Computed values

formula & symmetry & theory & slope of ω(P) for the highest-energy phonon [cm-1/GPa] & Grüneisen constant of the highest-frequency vibration & lowest mode Grüneisen constant from 50 cm-1 upwards & elastic bulk modulus [GPa] \\
\hline
ordered Mg0.4Cd0.2Zn0.4Te & I-4m2, no. 119 & r2SCAN+rVV10 & 7.7 & 1.13 & -1.9 & 44 \\